Calculated properties

* La₃ReO₈ (space group Cmcm): DFT (PBEsol) maximum first-shell bond length around rhenium 1.952 angstrom
* ReSb₄ (space group P1̄): DFT (PBEsol) maximum first-shell bond length around rhenium 2.725 angstrom
* TiMo₂ReS₈ (space group Pmm2), (010) plane strained biaxially by +1%: PBE+D3(BJ) maximum first-shell bond length around rhenium 2.395 angstrom, strain perpendicular to the (010) plane -0.122 %
* Re₃B (space group Cmcm), under 9 GPa: DFT (PBE) maximum first-shell bond length around rhenium 2.232 angstrom, ΔV/V -2.309 %
* Re₂RuPtSi₂ (space group Pmn2₁): DFT (PBEsol) maximum first-shell bond length around rhenium 2.586 angstrom